Calculated properties

| formula | space group | case | functional | remark | result |
|---|---|---|---|---|---|
| NaSbTe2 | P1, #1 | P1 order with 58% unlike pairs | DFT (PBEsol) | - | hole effective mass mh* harmonically averaged over directions 0.686 mₑ; ΔE relative to the C2/c configuration 4.829 meV/atom |
| Ga4Al4P5As3 | P3m1, #156 | - | optPBE-vdW | - | hole effective mass mh* harmonically averaged over directions 0.261 mₑ |
| Bi2TeO6 | Cmce, #64 | at 9 GPa | SG4 | - | hole effective mass mh* harmonically averaged over directions 4.283 mₑ; median photon energy of the optical transitions 6.822 eV |
| zinc-blende beryllium selenide | F-43m, #216 | -3% biaxial strain in the (111) plane, other dimensions held | DFT (PBEsol) | - | hole effective mass mh* harmonically averaged over directions 0.343 mₑ; strain energy 21.09 meV/atom; average in-plane stress (tensile positive) -6.984 GPa |
| calcium ferrite-type CaAl2O4 | Pnma, #62 | - | DFT (PBEsol) | - | hole effective mass mh* harmonically averaged over directions 1.277 mₑ |
| Ga3Al2P4Sb | R3m, #160 | - | TASK | - | hole effective mass mh* harmonically averaged over directions 0.231 mₑ; median photon energy of the optical transitions 5.424 eV |
| Sn2BiNbO6 | R3 | +4.5% uniaxial strain along [11-20], other dimensions held | r2SCAN+rVV10 | - | hole effective mass mh* harmonically averaged over directions 0.658 mₑ; strain energy 14.69 meV/atom; σ (uniaxial, tension positive) 6.162 GPa |
| Pb3HfMn2O9 | P-3m1, #164 | - | DFT (PBEsol) | - | hole effective mass mh* harmonically averaged over directions 0.952 mₑ; largest single-site spin moment (m_max) 2.531 μB |
| BaMg3O4 | Cmmm, #65 | - | DFT (r2SCAN) | - | hole effective mass mh* harmonically averaged over directions 1.056 mₑ |
| Na4HClBr2 | P2/m, #10 | - | DFT (PBEsol) | - | hole effective mass mh* harmonically averaged over directions 2.051 mₑ; shear modulus (VRH average) 12.61 GPa; E_VRH 31.78 GPa; ν_VRH 0.260; aggregate compressional wave velocity VP 3.827 km/s |
| SrPbSCl2 | P2/m | on the lattice of SrCaSCl2 | rev-vdW-DF2 | - | hole effective mass mh* harmonically averaged over directions 1.747 mₑ |
| C8H12N4 | P-1, #2 | +2.4% uniaxial strain along [001] | HSE06+D3 | doubtful | hole effective mass mh* harmonically averaged over directions 8.423 mₑ |
| layered hexagonal MgMoN2 | - | -1.5% biaxial strain in the (0001) plane | DFT (LDA) | - | hole effective mass mh* harmonically averaged over directions 0.442 mₑ |
| H2GaCl5 | P1, #1 | - | DFT (LDA) | doubtful | hole effective mass mh* harmonically averaged over directions 5.186 mₑ |
| BeTiIrGa | F-43m | - | DFT (r2SCAN) | - | hole effective mass mh* harmonically averaged over directions 0.509 mₑ |
| changchengite (IrBiS) | - | -1.2% uniaxial strain along [001] | r2SCAN+D3(BJ)+SOC | doubtful | hole effective mass mh* harmonically averaged over directions 0.384 mₑ |